Calculated properties

the intermediate in the aqueous cleavage of the Ga-P bond of Ga(OH)2(H2O)-PH2 (a cluster model of GaP) by water, 2 further explicit waters, in pure water, hydrolysis; at this point: with the bond whole and no new group other than water on the metal by ωB97M-V/SMD//B3LYP-D4 => Ga-P WBO (bond to leaving group) 0.35, IAO charge q(P) of the leaving atom 0.19 e